Simulation summary

r2SCAN on HSE06 geometries predicts that Pd on Al's site in wurtzite AlN (P63mc) (charge -1, spin 1, about Cs symmetry, nucleus: Al with 4 N at 1.81 to 1.90 Å, 3.16 Å from the atom with the most spin, mean of 2 alike) (remark: the isotropic part lacks core polarization) has an isotropic ²⁷Al hyperfine coupling a of 2.25 MHz and an axial ²⁷Al hyperfine coupling b (A∥ = a + 2b) of 0.60 MHz.
HSE predicts that Hf replacing Al paired with a vacancy on the Al sublattice in α-Al₂O₃ (R-3c, no. 167) (charge -1, spin 1/2, about C1 symmetry, nucleus: Al with 6 O at 1.83 to 1.96 Å, 1.87 Å from the atom with the most spin) (remark: the isotropic part lacks core polarization) has an isotropic ²⁷Al hyperfine coupling a of -24.4 MHz and an axial ²⁷Al hyperfine coupling b (A∥ = a + 2b) of 1.25 MHz.